[an optimally tuned hybrid (PBE-based, with a spin-orbit correction)] MgGaI3 (#148): calculated Eg^dir − Eg (optimally tuned hybrid) = 0.27 eV
[an optimally tuned hybrid (PBE-based, with a spin-orbit correction)] SnB2O3F2 (P31m): calculated Eg^dir − Eg (optimally tuned hybrid) = 0.21 eV
[an optimally tuned hybrid (PBE-based, with a spin-orbit correction)] 4H-lead(II) iodide: calculated Eg^dir − Eg (optimally tuned hybrid) = 0.00 eV
[an optimally tuned hybrid (PBE-based, with a spin-orbit correction)] TiWSb2O8 (#1): calculated Eg^dir − Eg (optimally tuned hybrid) = 0.02 eV